DFT results

VWNbC₃ [Amm2] / DFT-PBEsol / computed band gap 0.00 eV
BaSbAsO₆ [P312] / DFT-PBEsol (remark: doubtful) / hole mass (harmonic mean over directions) 3.216 m_e
trirutile-type Bi₂MgO₆, -1% (001) biaxial strain / DFT-HSE06 / computed band gap 1.25 eV; vs experimental value: unstrained Bi2MgO6 (P42/mnm): optical gap = 1.61 eV (diffuse reflectance)
SnZn₂Ru₄Ge [P4/mmm] / vdW-DF3-opt1 / density of states within about 0.2 eV of the Fermi level 1.021 states/eV per atom